DFT results

HSE06 gives an O vacancy with 2 N in place of 2 O beside it near the interface of amorphous SiO2 on amorphous InGaZnO4 (0.3 Å into the amorphous SiO2 from interface 1) (remark: one site in one model; the defect moves or rebonds away from this site; this method missed its lab check) an isotropic part of the 14N hyperfine tensor at the atom with the largest spin, charge state +1 of 33.5 MHz.